Simulation summary

Within B3LYP-D4/C-PCM with 12 explicit outer waters, [GaI(H2O)5]2+ in water (octahedrally coordinated, singlet spin state) is found to have a mean length of the Ga–I bonds of 2.681 Å, an average gallium–water bond length of 2.026 Å, a number of hydrogen bonds accepted from the solute by outer-shell water molecules of 8 and a hydrogen-bond number N_HB (donor: outer waters, acceptor: solute) of 1.